When N₂ on Si-terminated tetragonal MoSi₂(112) with 9.7 preadsorbed N atoms per nm² (cell cross-section 1.24 nm^2) is calculated with r²SCAN+rVV10//rev-vdW-DF2 (remark: the same calculation in rev-vdW-DF2 missed its lab check on clean surfaces; the surface itself rearranges; the layer has a lower arrangement that the search missed; may include a further rebuilding of the surface), the adsorption energy E_ads (negative = bound) is -0.22 eV and the change in adsorption energy relative to the clean surface (positive = weaker binding) is -0.10 eV. When C40 vanadium disilicide in P6₂22 is calculated with r²SCAN + Boltzmann transport (remark: this method missed its lab check), the phonon-limited electrical resistivity along a at 673 K is 151 μΩ-cm, the phonon-limited electrical resistivity along c at 673 K is 72.0 μΩ-cm and the phonon-limited electrical resistivity at 673 K, averaged over directions is 111 μΩ-cm.